First-principles data

According to TPSS, Ir₃AgCu₂ [P3m1, no. 156] (+1% biaxial strain parallel to (101̄0)) has a calculated E_gap of 0.00 eV.

According to r2SCAN, HfZr₅O₆ [P6̄2m, no. 189] has a bulk elastic modulus of 211 GPa.

According to MACE-MPA-0 (machine-learned potential), LaScGeN₂O₂ [P3m1, no. 156] has a lowest q = 0 optical phonon frequency ν_opt (minus sign if imaginary) of 103.5 cm⁻¹.

According to optB86b-vdW, C₁₂H₁₁Cl₃CoN₆ [P1̄, no. 2] has a calculated E_gap of 0.95 eV.

At the r2SCAN level, PbCrF₄ [C2/m, no. 12] shows a magnetic moment per atom of 0.67 μB/atom.

According to MACE-MPA-0 (machine-learned potential), Ag₄Al [R3̄m, no. 166] has a ΔHf of -0.02 eV per atom.

According to HLE17, ilmenite NiTiO3 [R-3] (at 4 GPa) has a harmonic mean of the directional hole effective masses of 1.599 m0 and a max. atomic spin moment ms of 1.576 μ_B. Measurements on NiTiO3 (R-3) at ambient pressure find an ordered moment of 2.3 μB (for Ni, neutron diffraction).

According to SOGGA, Ti₆In₂N [P3̄m1, no. 164] (external pressure of 3 GPa) has a D(E) averaged from about 0.2 eV below to about 0.2 eV above EF of 1.173 states/eV per atom.